hexagonal InGaO3 | DFT-PBEsol | mean width of the phonons, as a share of their frequency, in PBEsol at 300 K 1.7 % | lattice thermal conductivity in its worst direction at 300 K by the Boltzmann equation in PBEsol 20.29 W/(m K) | ratio of the best direction's lattice thermal conductivity to the worst's at 300 K by the Boltzmann equation in PBEsol 1.08 | lattice thermal conductivity in its best direction at 300 K by the Boltzmann equation in PBEsol 21.94 W/(m K) | free path beyond which half of the heat is carried at 300 K by the Boltzmann equation in PBEsol 104.2 nm | mean lattice thermal conductivity with one isotope of each element at 300 K by the Boltzmann equation in PBEsol 21.48 W/(m K)